Cleavage along the (101̄1) plane of MoSi₂ (space group No. 180) (C40-type, cleavage dividing a single atomic layer between the two surfaces, both faces Si-terminated) was studied in r2SCAN (remark: r2SCAN probably overstates the clean faces' magnetism; treated as a metal, though r2SCAN gives it a small gap; this cut was chosen for its relaxed work, and a flat one may break fewer bonds), where its max. atomic magnetic moment (rigid opening displacement δ = 3.6 Å) equals 0.21 μ_B and its largest local moment μ_max in the unrelaxed, widely separated halves equals 0.24 μ_B.
Within r2SCAN, brittle cleavage along a (100) sheet of Mn solutes occupying Cu lattice sites in Cu (space group No. 225) (3.92 Mn atoms/nm² (1 per 4 primitive surface cells), charge-neutral supercell, cleaved between atomic layers 1.79 Å apart) is found to have a max. atomic magnetic moment (rigid opening displacement δ = 0.25 Å) of 3.90 μ_B, a max. atomic magnetic moment (rigid opening displacement δ = 0.45 Å) of 3.95 μ_B, a max. atomic magnetic moment (rigid opening displacement δ = 0.58 Å) of 3.98 μ_B, a max. atomic magnetic moment (rigid opening displacement δ = 0.65 Å) of 3.99 μ_B, a max. atomic magnetic moment (rigid opening displacement δ = 0.9 Å) of 4.02 μ_B and a max. atomic magnetic moment (rigid opening displacement δ = 1.4 Å) of 4.05 μ_B.